Simulation summary

tetragonal CaTaNbIr₂ (I4̄m2) by r2SCAN => abs. cross section per particle volume (small sphere in water, 400–700 nm) 13 μm²/μm³, abs. cross section per particle volume (small sphere in water, 700–1350 nm) 7.5 μm²/μm³
rhombohedral GdB₆O₉(OH)₃ (R3c) by r2SCAN => distance between the nearest hydrogen and oxygen atoms 0.98 Å, distance between the nearest boron and oxygen atoms 1.36 Å, distance between the nearest gadolinium and oxygen atoms 2.38 Å
orthorhombic Ag₂SnTe₃ (Imm2) by r²SCAN+rVV10 => occupied Te 5s band center relative to the Fermi level -11.58 eV, electron occupation of the 5p subshell per tellurium atom 4.5, occupied Te 5p band center relative to the Fermi level -2.95 eV
monoclinic TeBr₄ (C2/c) by HSE06 => calculated band gap 2.91 eV
monoclinic RbNiTc₂O₈ (C2/m) by HSE06 => highest Ni on-site moment magnitude within atom-centered spheres 1.66 μ_B, highest Tc on-site moment magnitude within atom-centered spheres 0.20 μ_B
La2Ge2Se (R-3m) by r²SCAN+rVV10 => Vzz(La) -0.16 ×10²¹ V/m², EFG asymmetry parameter η at the La site 0.00, La quadrupolar coupling constant CQ (absolute value) 0.819 MHz, highest nuclear quadrupole resonance frequency of lanthanum 0.176 MHz, Vzz(Ge) -11.2 ×10²¹ V/m², EFG asymmetry parameter η at the Ge site 0.00
MnO2 (R-3m) by r²SCAN+U+rVV10 => ab-plane effective electron mass 0.82 mₑ, electron effective mass along the c axis 1.4 mₑ
trigonal (NH₄)₂ReF₆ (P3̄m1) by HSE06 => calculated band gap 4.14 eV
cubic Fr₂LiCeI₆ (Fm3̄m) by r²SCAN+U => absolute local spin moment on Ce including SOC 1.02 μ_B, total spin moment (SOC included) 0.99 μB per formula unit
MgIr2Sn (Fm-3m) by r2SCAN => electron occupation of the 5d subshell per iridium atom 8.4, occupied Ir 5d band center relative to the Fermi level -3.42 eV, electron occupation of the 5s subshell per tin atom 1.3, occupied Sn 5s band center relative to the Fermi level -9.67 eV, electron occupation of the 5p subshell per tin atom 2.9, occupied Sn 5p band center relative to the Fermi level -5.35 eV
rhombohedral Na₃CoCr₃Se₈ (R3̄m) by r2SCAN => magnetic moment on the cobalt atom 0.13 μ_B, magnetic moment on the chromium atom 2.88 μ_B
hexagonal Ta₆FeGa₂ (P6̄2m) by r2SCAN => Im ε_inter at ħω = 3 eV 16, Im ε_inter at ħω = 5 eV 13